Calculated properties

crystal	space group	case	functional	remark	result
BaBi3	No. 221	-	r²SCAN+rVV10, from the optical spectrum	-	ωp,intra 6.28 eV
CaPdN	P4/nmm	-	r²SCAN+rVV10, from the Fermi surface	-	average plasma frequency ωp 2.24 eV
KAsSe2	No. 15	-	r2SCAN	-	ΔHf -0.70 eV atom⁻¹
CaCu5-type YFe5	No. 191	-	r2SCAN	-	maximum local magnetic moment 2.78 Bohr magnetons; net magnetization 1.58 T; abs(P(EF)) 65 %; magnetic energy difference ΔE = E_other − EFM (lowest-energy other order) 163.2 meV per magnetic atom
CsRbSeO3	P-3m1	-	HSE06	-	computed min. direct gap 5.75 eV; computed band gap including spin-orbit coupling 5.56 eV
HgW2PS3	No. 187	-	HSE06	-	computed bandgap 1.31 eV
Rb2Be2O3	No. 14	-	HSE06	-	computed min. direct gap 5.13 eV
LiAuSn	No. 194	-	isotropic Eliashberg theory in r²SCAN	-	Tc (isotropic Migdal–Eliashberg) 1.5 K
β-nickel sulphide	-	-	r2SCAN	-	net spin moment 0.00 μB/atom
YCuSeS	No. 156	-	r2SCAN	-	density ρ 5.01 g cm⁻³; energy relative to the most stable decomposition products 3 meV per atom; cohesive energy Ec 4.89 eV atom⁻¹
ZrCd2Pb	P4/mmm	-	PBE	-	ΔHf -0.10 eV atom⁻¹
NaSr2Cu2I2	P-6m2	-	r2SCAN	-	ΔHf -0.88 eV atom⁻¹
α-niobium oxide phosphate	-	-	r2SCAN	-	ΔHf -2.69 eV atom⁻¹
CsTlF2	No. 99	-	r²SCAN+rVV10	-	density ρ 6.64 g cm⁻³; energy relative to the most stable decomposition products 22 meV per atom; cohesive energy Ec 3.61 eV atom⁻¹
Sm2OSeF2	No. 176	-	r2SCAN	4f moments left out	net spin moment 0.00 μB/atom
LiMnSb	P4/nmm	-	r²SCAN+rVV10	-	average volume per atom 22.2 Å^3/atom
CsCuTeO3	No. 12	-	r2SCAN	-	average volume per atom 21.6 Å^3/atom
Li2NiGe	No. 216	wavelength: 633, thickness: 10	PBEsol	-	minimum plasma energy over polarizations 6.79 eV; reflectance at 633 nm 66 %; localized surface plasmon resonance quality factor −ε1/ε2 at 633 nm 1.05; L* value 79; a* (CIE 1976 L*a*b*) 5; b* 20
LaNiSnH2	No. 194	-	r²SCAN+rVV10, from the Fermi surface	-	average plasma frequency ωp 3.83 eV
Li2SrBi2	I4/mmm	-	r2SCAN	-	ΔHf -0.74 eV atom⁻¹
SrPdSi3	No. 107	-	r2SCAN	-	average volume per atom 18.6 Å^3/atom
CaLaNiN	No. 63	-	r2SCAN	-	net spin moment 0.00 μB/atom
Hf2TiPb	No. 139	-	r2SCAN	-	density ρ 12.00 g cm⁻³; energy relative to the most stable decomposition products 22 meV per atom; cohesive energy Ec 5.15 eV atom⁻¹; DOS at EF 0.72 per eV per atom
Cs3LaCl6	Fm-3m	-	HSE06	-	computed bandgap 6.08 eV